DFT results

CoPO (space group P2_13, no. 198) / PET-OMAD-S (machine-learned potential) / lowest optical phonon at the zone centre (negative if imaginary): 190.8 cm⁻¹
SrGa2As2 (space group R-3m) / SevenNet-l3i5 (machine-learned potential) / lowest optical phonon at the zone centre (negative if imaginary): 58.26 cm⁻¹
Sr4ZnCdPb4O2S12 (space group P-4) / HSE12s / lowest optical phonon at the zone centre (negative if imaginary): 38.87 cm⁻¹
Mg2ScIn3 (space group Cmmm, no. 65) / MACE-MPA-0 (machine-learned potential) / lowest optical phonon at the zone centre (negative if imaginary): 76.20 cm⁻¹
MnCoPd2Ge8 (space group I4mm, no. 107) / MACE-MPA-0 (machine-learned potential) (remark: not the ground state) / lowest optical phonon at the zone centre (negative if imaginary): -71.39 cm⁻¹
FeAu9Cu2 (space group P4/mmm, no. 123) / PET-OMat-S (machine-learned potential) / lowest optical phonon at the zone centre (negative if imaginary): 37.56 cm⁻¹
TaCoNi2 (space group P4/mmm, no. 123) / EAM (force field) / lowest optical phonon at the zone centre (negative if imaginary): 155.4 cm⁻¹
Mn2Mo3Pt2Ni3 (space group P4/mmm) / PET-OMat-S (machine-learned potential) / lowest optical phonon at the zone centre (negative if imaginary): 54.93 cm⁻¹